| crystal | space group | functional | density of electronic states g(E) within roughly 0.4 eV on either side of the Fermi level [states/eV per atom] |
|---|---|---|---|
| rhombohedral Pt3Pd5 intermetallic | R-3m | HSE06 | 1.214 |
| ZrIrIn5 | P4/mmm | r2SCAN | 0.404 |